Crystal; Case; Method; Remark; Result
non-crystalline InGaZnO4; "O atom (of a hydroxyl; neighbours Zn at 1.94 Å (which has 4 O), In at 2.15 Å (5 O), In at 2.30 Å (5 O); H at 1.016 Å; 1.02 Å from the defect) at interstitial H (charge +1; as a hydroxyl; nearest metals In at 2.5 Å, Ga at 2.5 Å, Zn at 2.5 Å, In at 2.5 Å and In at 3.0 Å), broadening of 1 eV, energy axis shifted so the ZnO peak matches experiment"; LAK with a full core hole on r²SCAN geometries; "not checked against measurements; a learned potential made the glass"; "peak cross-section of the O K-edge absorption (1st of 2 peaks) 1.00 Mb; peak cross-section of the O K-edge absorption (2nd of 2 peaks) 1.15 Mb"
ReO3Me adsorbed on α-cristobalite SiO2(101) with 4.9 single silanols per nm²; adsorbed as the whole molecule, 0.61 per square nanometre; ωB97M-V//r²SCAN+rVV10; the same calculation in r2SCAN+rVV10 missed its lab check; adsorption energy (negative if bound) -0.66 eV